{"compound": "rutile TiO2", "space_group": "P42/mnm", "system": "Ir on Ti's site, net spin 1 μB at charge 0 and 0 μB at charge -1", "method": "HISS", "remark": "depends on the cell's size", "mass-weighted atomic displacement between the relaxed 0 and -1 charge states [amu^½ Å]": 1.10, "maximum atomic displacement between charge states 0 and -1 [Å]": 0.07}
{"compound": "C-type Sc2O3", "system": "hydrogen at an interstitial site (H(i)), total spin moment of 1 μB in the 0 charge state and 0 μB in the -1 charge state", "method": "DD-r2SCAN", "remark": "one charge is never the lowest (negative U)", "mass-weighted atomic displacement between the relaxed 0 and -1 charge states [amu^½ Å]": 2.44, "maximum atomic displacement between charge states 0 and -1 [Å]": 0.16}
{"compound": "interstitial H near the interface of nitrided SiO2 on Si(110)", "system": "5.1 Å from interface 2 in a-SiO2, bonded to 1 O for q = +1 and to 1 Si for q = -1", "method": "HSE", "remark": "one site in one model; one charge is only metastable; its depth differs with its charge; this method missed its lab check; includes rebonding", "ΔQ between the relaxed geometries of charge states 0 and -1 [amu^½ Å]": 6.7}
{"compound": "interstitial hydrogen near the interface between SiO2 and Ge(001)", "system": "5.6 Å from interface 2 in a-SiO2, bonded to 1 O for q = +1 and to 1 Si for q = -1", "method": "HSE", "remark": "one site in one model; one charge is only metastable; its depth differs with its charge; this method missed its lab check; includes rebonding", "ΔQ between the relaxed geometries of charge states +1 and -1 [amu^½ Å]": 9.3}
{"compound": "3C-SiC", "space_group": "F-43m", "system": "chromium-for-silicon substitution (Cr(Si)), total spin moment of 1 μB in the +1 charge state and 2 μB in the 0 charge state", "method": "HISS", "mass-weighted atomic displacement between the relaxed +1 and 0 charge states [amu^½ Å]": 0.60, "maximum atomic displacement between charge states +1 and 0 [Å]": 0.06}
{"compound": "diamond-cubic Ge", "space_group": "Fd-3m", "system": "B on Ge's site next to a vacancy of Ge, net spin 0 μB at charge -1 and 1 μB at charge -2", "method": "DD-r2SCAN", "remark": "the spin is unsure; the pair isn't bound at some charges; depends on the cell's size", "mass-weighted atomic displacement between the relaxed -1 and -2 charge states [amu^½ Å]": 1.72, "maximum atomic displacement between charge states -1 and -2 [Å]": 0.08}
{"compound": "beta-Ga2O3", "system": "gold-for-gallium substitution (Au(Ga)), Ga site surrounded by 6 O atoms averaging 2.00 Å away, m_tot(q = -1) = 1 μB, m_tot(q = -2) = 0 μB", "method": "HISS", "remark": "it has rearranged away from the named sites", "mass-weighted atomic displacement between the relaxed -1 and -2 charge states [amu^½ Å]": 14.36, "maximum atomic displacement between charge states -1 and -2 [Å]": 0.98}
{"compound": "missing oxygen atom near the interface of o-Hf0.5Zr0.5O2(100) on a-Al2O3", "system": "d = 2.3 Å from interface 1 into a-Al2O3, local coordination 3 × Al", "method": "HSE", "remark": "one site in one model; a lower structure may be missing; this method missed its lab check; includes rebonding", "ΔQ between the relaxed geometries of charge states +2 and 0 [amu^½ Å]": 11.6}